Simulation summary

According to DFT-r2SCAN, NaCaNi2O4 (space group P2/m) has a formation enthalpy of -1.7 eV/atom.
At the DFT-HSE06 level, MgAlBO4 (space group Pnma) shows a formation enthalpy of -2.9 eV/atom.
According to DFT-PBEsol, trigonal Sc₃Cd₃CN (space group P3m1) has a formation enthalpy of -0.8 eV/atom.
According to optB86b-vdW, PbIn3F5 (space group R32) has a formation enthalpy of -1.9 eV/atom.
According to r2SCAN+rVV10, rhombohedral Sc₂CS (space group R3̄m) has a formation enthalpy of -1.6 eV/atom.
At the DFT-PBE level, cubic LiNbPtZn (space group F4̄3m) shows a formation enthalpy of -0.5 eV/atom.
At the DFT-r2SCAN level, Al4SiC4 (space group P63mc) shows a formation enthalpy of -0.1 eV/atom.
According to r2SCAN+rVV10, Na2ThSb2 (space group P-3m1) has a formation enthalpy of -0.8 eV/atom.
At the r2SCAN+rVV10 level, Rb3Ba4O (space group P4/mmm) shows a formation enthalpy of -0.5 eV/atom.
As measured, InTe (I4/mcm) has a formation enthalpy of -17.2 kcal/mol (298 K). According to DFT-HSE06, InTe (space group P63/mmc) has a formation enthalpy of -0.5 eV/atom.
According to r2SCAN+rVV10, InNbCl6 (space group P312) has a formation enthalpy of -1.4 eV/atom.
At the r2SCAN+rVV10 level, orthorhombic NaNb₂O₄Br₃ (space group Cmm2) shows a formation enthalpy of -2.2 eV/atom.